DFT results

Y(SH)₂Cl (P2₁/m), neutral Y vacancy (VY), Y-rich; r2SCAN+rVV10; formation energy E_f: 8.37 eV
Na₆Si₂Se₇ (C2/c), neutral Se vacancy (VSe), Se-rich; DFT (r2SCAN); formation energy E_f: 1.92 eV
Lu₂PdO₄ (P2₁/c), neutral O vacancy (VO), O-rich; DFT (r2SCAN); formation energy E_f: 4.26 eV
NiGeO3 (R-3), neutral Ni vacancy, Ni-rich; r2SCAN+U; formation energy E_f: 5.38 eV
Ca₂VO₃ (P3̄m1), neutral O vacancy (Vac(O)), O-rich; r2SCAN+U; formation energy E_f: 6.66 eV
LiTi₃N₄ (Cmmm), neutral N vacancy (VN), N-rich; DFT (r2SCAN); formation energy E_f: 2.60 eV
Li4Mn3Ti5O16 (Pm), neutral O vacancy, O-rich; r2SCAN+U; formation energy E_f: 3.51 eV
brownmillerite dicalcium aluminate, neutral O vacancy (VO), O-rich; DFT (r2SCAN); formation energy E_f: 6.32 eV
LuInO₃ (P6₃cm), neutral Lu vacancy (VLu), Lu-rich; DFT (r2SCAN); formation energy E_f: 13.89 eV
Sc₄TiN₄ (R3̄m), neutral N vacancy (VN), N-rich; DFT (r2SCAN); formation energy E_f: 3.79 eV
ordered Bi₂Te₁.₅S₁.₅ (R3m), neutral S vacancy (VS), S-rich; r2SCAN+rVV10; formation energy E_f: 1.85 eV
Gd₂Mo₄O₁₅ (P1̄), neutral O vacancy (VO), O-rich; DFT (r2SCAN); formation energy E_f: 3.19 eV
AgCuCdSiTe₄ (I4̄), neutral Cu vacancy (VCu), Cu-rich; DFT (r2SCAN); formation energy E_f: 0.19 eV
Sr₃MnTiO₇ (Cmcm), neutral O vacancy (VO), O-rich; r2SCAN+U; formation energy E_f: 3.14 eV
NaCuTe2 (P4/nmm), neutral Cu vacancy, Cu-rich; r2SCAN+rVV10; formation energy E_f: 0.51 eV
CuGaTeSe (I2₁2₁2₁), neutral Cu vacancy (VCu), Cu-rich; r2SCAN+rVV10; formation energy E_f: 0.10 eV
Ti2SnO6 (P-31m), neutral O vacancy, O-rich; DFT (r2SCAN); formation energy E_f: 4.22 eV
PrHI₂ (R3m), neutral Pr vacancy (VPr), Pr-rich; DFT (r2SCAN); formation energy E_f: 8.09 eV
La2ZrSe5 (Pnma), neutral La vacancy, La-rich; DFT (r2SCAN); formation energy E_f: 7.28 eV
TlAsSe₂ (P2₁/c), neutral Se vacancy (VSe), Se-rich; DFT (r2SCAN); formation energy E_f: 0.79 eV
CsBiTe₂ (R3̄m), neutral Te vacancy (VTe), Te-rich; r2SCAN+rVV10; formation energy E_f: 2.41 eV
PbBiO(AsO4) (C2/m), neutral O vacancy, O-rich; DFT (r2SCAN); formation energy E_f: 2.20 eV
Y₂GaS (I4₁/amd), neutral Y vacancy (VY), Y-rich; r2SCAN+rVV10; formation energy E_f: 3.59 eV
CdZnSe2 (P-4m2), neutral Se vacancy, Se-rich; DFT (r2SCAN); formation energy E_f: 2.96 eV
Ac2SnTe (I41/amd), neutral Te vacancy, Te-rich; r2SCAN+rVV10; formation energy E_f: 4.64 eV
ZnBeO₂ (I4̄2d), neutral O vacancy (VO), O-rich; hybrid DFT (HSE06); formation energy E_f: 5.10 eV
melilite Sr₂CoSi₂O₇, neutral O vacancy (VO), O-rich; r2SCAN+U; formation energy E_f: 5.66 eV
Dy₃HfN₄ (Cmmm), neutral N vacancy (VN), N-rich; DFT (r2SCAN); formation energy E_f: 4.38 eV
strontium selenogallate (SrGa₂Se₄) (Cccm), neutral Ga vacancy (VGa), Ga-rich; r2SCAN+rVV10; formation energy E_f: 4.35 eV
ThPt2Si2 (P4/nmm), neutral Pt vacancy, Pt-rich; DFT (r2SCAN); formation energy E_f: 2.13 eV
orthorhombic NaTaO3 (Pnma), neutral O vacancy, O-rich; DFT (r2SCAN); formation energy E_f: 6.44 eV
SmCrGeO5 (Pbam), neutral O vacancy, O-rich; r2SCAN+U; formation energy E_f: 4.61 eV